Task: estimate the DFT-HSE06 result for Cs2RbFeF6 [#87] (ferromagnetic (101) sheets with alternating magnetization).
Answer: maximum atom-resolved spin moment 4.344 μ_B

Task: estimate the DFT-r2SCAN result for ordered Ba0.5Sr0.5FeO3 [#123] (FM configuration).
Answer: maximum atom-resolved spin moment 3.404 μ_B

Task: estimate the PBEsol+SOC result for CaFeOTe [P21/m].
Answer: maximum atom-resolved spin moment 3.184 μ_B and largest absolute orbital contribution to an atom's magnetic moment 0.088 μ_B

Task: estimate the r2SCAN+D3(BJ) result for β-O [R-3m].
Answer: maximum atom-resolved spin moment 0.833 μ_B

Q: What does OFR2 give for AgNiRhCl6 [P-31m] (on the lattice of KNiRhCl6)?
A: The maximum atom-resolved spin moment is 1.486 μ_B.

Q: What does DFT-HSE06 give for MnCoSn2 [#191] (uud spin arrangement)?
A: The maximum atom-resolved spin moment is 3.728 μ_B.

Q: What does PBEsol+SOC give for Ag2MoBr6 [#148]?
A: The maximum atom-resolved spin moment is 1.816 μ_B and the largest absolute orbital contribution to an atom's magnetic moment is 0.063 μ_B.

Task: estimate the DFT-HSE06 result for MnFe3Se4 [#111].
Answer: maximum atom-resolved spin moment 4.268 μ_B

Q: What does HSE06+D3(BJ) give for C26H12Br4FeO2S12 [#15] (+2% (001) biaxial strain)?
A: The maximum atom-resolved spin moment is 3.991 μ_B.

Q: What does DFT-r2SCAN give for RbKMoCl4Br2 [C2] (+1.2% uniaxial strain along [001])?
A: The maximum atom-resolved spin moment is 1.501 μ_B, the energy difference ΔE with respect to the unstrained lattice is 0.214 meV/atom and the uniaxial stress (+ tensile, − compressive) is 0.194 GPa.

Task: estimate the DFT-PBEsol result for SrPbLa2CoTe2O12 [#146] (remark: doubtful: two programs disagree under PBEsol).
Answer: maximum atom-resolved spin moment 2.498 μ_B

Task: estimate the DFT-HSE06 result for Mg2MnIBr5 [#8] (ferromagnetic (110) sheets with alternating magnetization).
Answer: maximum atom-resolved spin moment 4.554 μ_B